formula & space group & method & formation enthalpy [eV/atom] \\
\hline
Sc$_3$PdC & I4/mcm, No. 140 & PBEsol & -0.63 \\